First-principles data

Calculations on the reaction O-H* + BCl3 → O-BCl2* + HCl on SiOCH, modeled as methylated amorphous SiO2 with 2.8 Si-CH3 and 1.4 OH per nm² (simulation cell cross-section 1.45 nm²) with rev-vdW-DF2//r²SCAN+rVV10 (remark: not checked against measurements; one patch of a glass that a learned potential made; the slab may have a lower form) yield an energy of the adsorbed products relative to the separated reactants of -0.74 eV, a ΔEr for non-interacting reactants going to non-interacting products of -0.62 eV and a ΔE_des (gaseous product) of 0.12 eV.
Calculations on the reaction SiHF* → SiH* + F* on Mo(111) with optB88-vdW//rev-vdW-DF2 (remark: not checked against measurements) yield a ΔE_rxn (species adsorbed separately) of -0.35 eV.
With optB88-vdW//rev-vdW-DF2, we obtain for the dissociation of adsorbed CH3N(CH3)CH2C(CH3)O into adsorbed CH3N(CH3)CH2C(CH2)O and H on Cu(111) (remark: not checked against measurements) a ΔE_rxn (species adsorbed separately) of 0.30 eV.
With r²SCAN on r²SCAN+rVV10 geometries, we obtain for the reaction Ta-O + NH3 → Ta-NH2 + H-O of one molecule with one Ta-O bond in a-Ta2O5 (attack at the Ta of one TaO6 unit, 2.07 Å bond taken as typical, leaving O shared by 3 Ta at 106° and 106° to this bond) (remark: the same calculation in r2SCAN+rVV10 missed its lab check on reaction energies; a learned potential made the glass; other bonds change too; the search is unsure in glasses with a metal; the attacked bond doesn't fully break) a reaction energy ΔE referenced to the isolated molecule and the bare glass, negative if favorable of 1.77 eV.
With rev-vdW-DF2, we obtain for the reaction Ir(C2H4)2(Cp)* → Ir(C2H4)(Cp)* + C2H4* on Ir(111) (remark: this method puts whole depositions too far uphill) a ΔE_rxn (species adsorbed separately) of -2.59 eV.
With rev-vdW-DF2, we obtain for the reaction tmeda* + O* → CH3N(CH3)CH2CHN(CH3)CH3* + OH* on Co(0001) (tmeda: tetramethylethylenediamine) (remark: not checked against measurements) a ΔE_rxn (species adsorbed separately) of 0.06 eV.
Calculations on the reaction cyclo[CCCH2CH2CCHCH2CH]* → cyclo[CCCH2CH2CCCH2CH]* + H* on Rh(211) with rev-vdW-DF2 (remark: not checked against measurements) yield a ΔE_rxn (species adsorbed separately) of -0.66 eV.
Calculations on the reaction HfCl4 → HfCl3* + Cl* at a full inhibitor layer of acetylacetone (enol) (bound by Hacac → C5H7O2* + ½ H2; 2.4 per nm²), less one molecule per cell, on bare Pt(111) slab (simulation cell cross-section 1.67 nm²) with rev-vdW-DF2//r²SCAN+rVV10 (remark: not checked against measurements) yield an energy of the adsorbed products relative to the separated reactants of -1.32 eV.
Calculations on the reaction SiHCl(g) → SiHCl* (addition to dangling bonds; the Si atom bridges the two sites) at the two atoms of one dimer (bare Ge and bare Ge) on clean Si(001)-(2×1) (periodic surface cell, 2.36 nm²) with HSE06-D3(BJ)//r²SCAN+rVV10 (remark: not checked against measurements) yield an energy of reaction, from isolated reactants to product of -2.76 eV.
With rev-vdW-DF2, we obtain for dissociation of adsorbed Al(C2H5)Br2 into Al(C2H5)Br* and Br* on Al-terminated Al3Ta(110) (remark: this method puts whole depositions too far uphill) a ΔE_rxn (species adsorbed separately) of 0.37 eV.
With rev-vdW-DF2, we obtain for the reaction Ru(Me-amd)2(CO)* → Ru(Me-amd)2* + CO* on Ru(10-15) (Me-amd: N,N'-dimethylacetamidinate) (remark: this method puts whole depositions too far uphill) a ΔE_rxn (species adsorbed separately) of -0.45 eV.
With ωB97M-V//r²SCAN+rVV10, we obtain for the reaction F* + BuSH → SBu* + HF (BuSH = butanethiol) on amorphous Si3N4 with F and NH surface densities of 4.3 and 4.3 nm⁻², respectively (simulation cell cross-section 1.16 nm²) (remark: not checked against measurements; its edge-sharing tetrahedra may be unusually reactive; one patch of a glass that a learned potential made; the slab has a lower form) an energy of the adsorbed products relative to the separated reactants of 0.34 eV, a ΔEr for non-interacting reactants going to non-interacting products of 0.73 eV and a ΔE_des (gaseous product) of 0.38 eV.
With rev-vdW-DF2, we obtain for the reaction CoH* → Co* + H* on Si-terminated CoSi2(111) (remark: this method puts whole depositions too far uphill) a ΔE_rxn (species adsorbed separately) of -0.14 eV.
Calculations on the reaction Ta(NH)Cl* → Ta(NH)* + Cl* on N-terminated ε-TaN(10-11) with r²SCAN+rVV10//rev-vdW-DF2 (remark: this method puts whole depositions too far uphill) yield a ΔE_rxn (species adsorbed separately) of 0.32 eV.
With optB88-vdW//rev-vdW-DF2, we obtain for the reaction Ti(CH3CH(CH3)O)(NH)* → Ti(CH3CH(CH3)O)N* + H* on N/Ti-terminated TiN(100) (remark: this method puts whole depositions too far uphill) a ΔE_rxn (species adsorbed separately) of 0.94 eV.
With optB88-vdW//r²SCAN+rVV10, we obtain for the reaction HfCl4 → HfCl3* + Cl* at a full inhibitor layer of trimethoxy(propyl)silane (bound by Si(nPr)(OMe)3 → SiC5H13O2* + CH3O*; 1.3 per nm²) on clean (001) surface of C54-type TiSi2 (simulation cell cross-section 1.57 nm²) (remark: not checked against measurements; the inhibitors move aside, over an unknown barrier; the slab has a lower form) an energy of the adsorbed products relative to the separated reactants of -2.93 eV.
Calculations on SiClI2(ads) → SiI2(ads) + Cl(ads) on Si-terminated PtSi(011) (axes b < a < c) with rev-vdW-DF2 (remark: not checked against measurements; a bond is so stretched that an adsorbate may be little more than its pieces) yield a ΔE_rxn (species adsorbed separately) of -0.16 eV.
Calculations on the reaction Mo(N(CH3)2)(NH3)* → Mo(HN(CH3)2)(NH2)* on Mo/N-terminated β-Mo2N(001) with optB88-vdW//rev-vdW-DF2 (remark: this method puts whole depositions too far uphill) yield a ΔE_rxn (species adsorbed separately) of -0.12 eV.
Calculations on the reaction star-C4* → CCC* + C* on Al/Ni-terminated NiAl(110) (star-C4: three bare carbon atoms around a fourth) with RPBE//rev-vdW-DF2 (remark: not checked against measurements) yield a ΔE_rxn (species adsorbed separately) of -1.15 eV.
With r²SCAN+rVV10//rev-vdW-DF2, we obtain for the reaction AlH2(Cp)* → AlH2* + (Cp)* on Al/Rh-terminated RhAl(110) (remark: this method puts whole depositions too far uphill) a ΔE_rxn (species adsorbed separately) of 0.22 eV.
With RPBE//rev-vdW-DF2, we obtain for the reaction EtCpH* → (EtCp)* + H* on Ni/Si-terminated NiSi(010) (axes b < a < c) (EtCpH: 1-ethylcyclopentadiene) (remark: not checked against measurements) a ΔE_rxn (species adsorbed separately) of 0.09 eV.
With optB88-vdW//r²SCAN+rVV10, we obtain for the reaction [C2H5O]* + HfI4 → I* + [C2H5O]HfI3 at a full inhibitor layer of ethanol (bound by EtOH → C2H5O* + ½ H2; 6.7 per nm²) on bare W(110) slab (simulation cell cross-section 1.48 nm²) (remark: not checked against measurements) an energy of the adsorbed products relative to the separated reactants of -0.81 eV.
Calculations on the reaction Si (adatom) + Al (top layer) → Si (top layer) + Al (adatom) (an adatom's exchange into the top layer) on clean (10-10) surface of AlN (periodic surface cell, 1.23 nm²) with rev-vdW-DF2//r²SCAN+rVV10 (remark: not checked against measurements) yield a reaction energy of 0.07 eV.
Calculations on the reaction Si(nPr)(OMe)3 → Si(nPr)(OMe)2* + OMe* (Si(nPr)(OMe)3 = trimethoxy(propyl)silane) on hydroxylated ZrO2(-111) in the monoclinic phase, with 4.5 bridging OH/nm² (simulation cell cross-section 1.33 nm²) with rev-vdW-DF2//r²SCAN+rVV10 (remark: not checked against measurements) yield an energy of the adsorbed products relative to the separated reactants of -1.50 eV.